Q: What does r2SCAN+rVV10 give for tetragonal BaTiO₃(100)/Ge(100)?
A: The shortest distance across is 1.97 Å and the interface dipole is -0.349 eV.

Task: estimate the r2SCAN+rVV10 result for V₂C(010)/AlN(101̄0).
Answer: shortest distance across 1.94 Å and interface dipole 0.460 eV

Task: estimate the r2SCAN+rVV10 result for TiSb₂(110)/BAs(110).
Answer: shortest distance across 2.20 Å and interface dipole -0.383 eV

Q: What does r2SCAN+rVV10 give for Ag(111)/TeO₃(0001)?
A: The shortest distance across is 2.23 Å and the interface dipole is -3.46 eV.